According to revTPSS, monoclinic TlNbO₄ (space group P2/c) (lattice fixed to that of InNbO₄) has an electron effective mass of 0.83 electron masses.
According to r2SCAN+rVV10, triclinic C₂₀H₁₆Br₂ (space group P1̄) has an electron effective mass of 1.52 electron masses.
At the LDA level, rhombohedral Na₃AuS₂ (space group R32) shows an electron effective mass of 0.52 electron masses.
According to EV93, tetragonal Ga₂S₂Te (space group I4₁md) (-3% biaxial (110) strain at constant perpendicular cell length) (remark: doubtful) has an electron effective mass of 0.44 electron masses.
At the optB86b-vdW level, Sc2Ga4AlInO12 (space group C2) (+2% uniaxial strain along [100]) shows an electron effective mass of 0.34 electron masses.
According to BLYP, trigonal KMgBiCl₆ (space group P312) (under an applied pressure of 3 GPa) has an electron effective mass of 1.28 electron masses.
According to MGGAC, LiNbO3-type MgTiO₃ (space group R3c) (+2.25% strain applied along the [11̄00] axis) (remark: doubtful) has an electron effective mass of 1.93 electron masses.
According to PBEsol, monoclinic CsInSe₂ (space group C2/c) (remark: doubtful: two programs disagree under PBEsol) has an electron effective mass of 0.26 electron masses.
According to HSE06, cubic K₂CaPbI₆ (space group Fm3̄m) has an electron effective mass of 0.33 electron masses.
According to r2SCAN, monoclinic ordered SrCaMg₀.₅Cd₀.₅P₂ (space group Cm) (+1% strain applied along the [100] axis) has an electron effective mass of 0.38 electron masses.
At the PBEsol level, monoclinic In₄SiO₈ (space group C2/m) shows an electron effective mass of 0.23 electron masses.
According to HSE12s, cubic Ba₂SrMoO₆ (space group Fm3̄m) has an electron effective mass of 0.78 electron masses.
At the r2SCAN level, triclinic CsB₃S₅ (space group P1) (+1.5% strain applied along the [100] axis) shows an electron effective mass of 1.12 electron masses.
At the HSE06 level, CsCl-type CsBr (biaxially strained by -2.4% in the (110) plane) shows an electron effective mass of 0.31 electron masses.
At the rev-vdW-DF2 level, TeAsCl (space group P3m1) (remark: doubtful: two programs disagree under rev-vdW-DF2) shows an electron effective mass of 0.18 electron masses.
According to BLYP, wolframite-type MgWO4 (space group P2/c) (+1% biaxial strain in the (001) plane) has an electron effective mass of 2.05 electron masses.
According to PBEsol+D3, orthorhombic C₄H₁₀N₂O₂ (space group Pnma) (biaxially strained by +1.6% in the (100) plane) has an electron effective mass of 2.46 electron masses.
At the r2SCAN level, monoclinic Ga₂AlP₃ (space group Cm) (under an applied pressure of 2 GPa) (remark: doubtful) shows an electron effective mass of 0.29 electron masses.
At the PBEsol level, CO₂ phase I (under an applied pressure of 1 GPa) shows an electron effective mass of 0.74 electron masses.
According to LDA, C10H4F3NO2S (space group P21/c) (at 2 GPa) (remark: doubtful) has an electron effective mass of 6.70 electron masses.
According to PBEsol, orthorhombic NaAu₃ZrTe₄ (space group Imm2) has an electron effective mass of 0.10 electron masses.
According to PBEsol, LaCdPS (space group R-3m) (on the lattice of LaZnPS) has an electron effective mass of 0.25 electron masses.
At the r2SCAN+D3(BJ) level, monoclinic C₄H₄N₈ (space group P2₁/c) (under an applied pressure of 1 GPa) shows an electron effective mass of 1.51 electron masses.
According to LDA, hexagonal WSe₂ (space group P6̄m2) has an electron effective mass of 0.47 electron masses.
At the GLLB-SC level, tetragonal Ga₃BP₄ (space group I4̄2m) (under an applied pressure of 3 GPa) shows an electron effective mass of 0.32 electron masses.
At the EV93 level, monoclinic AgSO₃ (space group P2₁/m) shows an electron effective mass of 1.19 electron masses.
At the HSE06+D3 level, cinnabar (HgS) (space group P3₂21) (under an applied pressure of 1 GPa) shows an electron effective mass of 0.49 electron masses. In experiments on HgS (zinc blende, F-43m) at ambient pressure, the electron mass is 0.05 m_e.
According to optB88-vdW, cubic Cu₃NbS₄ (space group P4̄3m) (lattice fixed to that of Cu₃VS₄) has an electron effective mass of 1.20 electron masses.
According to r2SCAN+D3(BJ), monoclinic C₅H₃Cl₂HgI₂As (space group C2/c) has an electron effective mass of 1.10 electron masses.
According to MGGAC, triclinic C₂₆H₁₈Se₂ (space group P1̄) (remark: doubtful) has an electron effective mass of 7.88 electron masses.
According to HSE06+D3, trigonal Sb₄TeSe₃Cl₄ (space group P3m1) has an electron effective mass of 0.27 electron masses.
According to SOGGA, As4SO7 (space group P-1) (at 4.5 GPa) has an electron effective mass of 1.04 electron masses.